Simulation summary

At the r2SCAN, with a core hole level, Ti4C3O [No. 166] (element: C) shows an average C 1s binding energy (core-hole method) of 282.06 eV and a ΔEB of C 1s (max − min over sites) of 0.27 eV.